Simulation summary

Within r2SCAN+U, the Gd3CuO6 (1-10) surface in P-1 is found to have a surface formation energy of 0.90 J/m².

Within r²SCAN, the (001) surface of Ni3Si2 in P21/m (no spin) is found to have a surface formation energy of 1.87 J/m².

Within r²SCAN, the AcAlO3 (310) surface in Pm-3m is found to have a surface formation energy of 1.76 J/m².

Within r2SCAN+rVV10, the BiTeI (331) surface in F-43m is found to have a surface formation energy of 0.27 J/m².